First-principles data

## trigonal LaAgCdAs2 [P3m1, No. 156]
r2SCAN+rVV10 results
magnetization M: 0.00 μ_B/atom

## tetragonal Fe3GaSi2 [P4/mmm, No. 123]
r2SCAN meta-GGA results
magnetization M: 0.00 μ_B/atom